Calculated properties

With PBEsol, we obtain for Li3Co4Si8 [Pm-3m] a density of 4.81 g/cm³, a formation energy with respect to competing phases of 73 meV per atom and a DOS at the Fermi level of 0.13 per eV per atom. With r2SCAN, we obtain for Ti2MoCu [P4/mmm, No. 123] a density of 7.03 g/cm³, a formation energy with respect to competing phases of 8 meV per atom, an atomisation energy per atom of 4.85 eV per atom and a DOS at the Fermi level of 0.91 per eV per atom. With r2SCAN, we obtain for CuCd2GaS4 [Cm] a density of 4.62 g/cm³, a formation energy with respect to competing phases of 74 meV per atom and an atomisation energy per atom of 3.27 eV per atom. Calculations on InAlSe3 [Cm] with r2SCAN+rVV10 yield a density of 4.69 g/cm³, a formation energy with respect to competing phases of 28 meV per atom and an atomisation energy per atom of 3.72 eV per atom. Calculations on ScSe2 [C2/m] with r2SCAN+rVV10 yield a density of 4.69 g/cm³, a formation energy with respect to competing phases of 54 meV per atom and an atomisation energy per atom of 4.79 eV per atom. Calculations on PbS (lead(II) sulfide) [P4/ncc, No. 130] with optB86b-vdW yield a density of 7.46 g/cm³ and a formation energy with respect to competing phases of 46 meV per atom. In experiments on PbS (Fm-3m), the density is 7.5 g/cm³ (300 K). Calculations on CuFe2InSe4 [I-42m] with r2SCAN yield a density of 5.36 g/cm³, a formation energy with respect to competing phases of 55 meV per atom and an atomisation energy per atom of 3.65 eV per atom. With r2SCAN+U, we obtain for weberite-type Ba2U2O7 a density of 7.50 g/cm³ and a formation energy with respect to competing phases of -87 meV per atom.